We ran PET-MAD-S 1.6 (machine-learned potential) on Pb1 S1 Sn1 Te1 (Pmmn, #59) and found that its energy of formation is -0.5 eV per atom.
When a sheet of Pt3Se4Te2 (P3m1) (1 layer) is calculated with PBE+D3(BJ), the energy of formation is -0.3 eV per atom.
When K1 Na1 O6 Sb2 (R3, #146) is calculated with r2SCAN meta-GGA, the energy of formation is -1.8 eV per atom.
We ran PET-MAD-S 1.6 (machine-learned potential) on Hg1 Pt3 (Pm-3m, #221) and found that its energy of formation is 0.0 eV per atom.
We ran DFT-LDA on ordered PtGe0.5Si0.5 (Pmn21, #31) (remark: doubtful: it includes the strain energy of another functional's geometry) and found that its energy of formation is -0.6 eV per atom.
When Cs3NbAl2C3 (P-62m) is calculated with PET-OMat-S (machine-learned potential), the energy of formation is 0.5 eV per atom.
We ran PBE+D3(BJ) on ScNbS4 (P2/m) and found that its energy of formation is -1.4 eV per atom.
When B4 Ge1 (Cm, #8) is calculated with GGA-PBEsol, the energy of formation is 0.2 eV per atom.
When LaSn2 (Cmmm) is calculated with revPBE (remark: doubtful: it includes the strain energy of another functional's geometry), the energy of formation is -0.6 eV per atom.
We ran PET-OMAD-S (machine-learned potential) on Cu2 Hf1 P2 (P-3m1, #164) and found that its energy of formation is -0.7 eV per atom.
When Bi1 Sb5 Se3 Te6 (Cm, #8) is calculated with r2SCAN+rVV10, the energy of formation is -0.2 eV per atom.
We ran PET-MAD-S 1.6+D3(BJ) (machine-learned potential) on Cd3ZnTe4 (P-43m) and found that its energy of formation is -0.5 eV per atom.
We ran GGA-PBEsol on Ta1 Ti1 (Cmmm, #65) and found that its energy of formation is 0.1 eV per atom.
We ran GGA-PBE on Ca4 Cd1 O5 (Immm, #71) (remark: doubtful: it includes the strain energy of another functional's geometry) and found that its energy of formation is -2.6 eV per atom.
We ran GGA-PBEsol on Al1 Ga3 N1 P5 Sc2 (P31m, #157) and found that its energy of formation is -0.5 eV per atom.
When Co3 Ge1 Pd1 Si3 (R3, #146) is calculated with PET-OMat-S (machine-learned potential), the energy of formation is -0.4 eV per atom.
We ran WC on Au1 Cs3 Cu2 N6 Zr3 (C222, #21) (remark: doubtful: it includes the strain energy of another functional's geometry) and found that its energy of formation is -0.5 eV per atom.
We ran GGA-PBE on PdPtSn8 (C222) and found that its energy of formation is -0.3 eV per atom.
We ran GGA-PBE on C1 Ge1 Si2 (P3m1, #156) and found that its energy of formation is 0.4 eV per atom.
We ran PET-OMat-S (machine-learned potential) on Bi1 S3 Sb1 Y4 (P-6m2, #187) and found that its energy of formation is -1.5 eV per atom.
We ran PET-MAD-S 1.6 (machine-learned potential) on ordered Ta0.25Nb0.75Ru (Cmmm, #65) and found that its energy of formation is -0.3 eV per atom.
When Cu1 S3 Sc3 Se1 Te1 (P-6, #174) is calculated with GGA-PBE, the energy of formation is -1.1 eV per atom.
We ran DFT-LDA on a free-standing 2D crystal of ordered AlTe0.5Se0.5 (remark: doubtful: it includes the strain energy of another functional's geometry) and found that its energy of formation is -0.5 eV per atom.
We ran DFT-LDA on a free-standing 2D crystal of S1 Sb2 Te2 (R3m, #160) (thickness 1 layer) (remark: doubtful: it includes the strain energy of another functional's geometry) and found that its energy of formation is -0.1 eV per atom.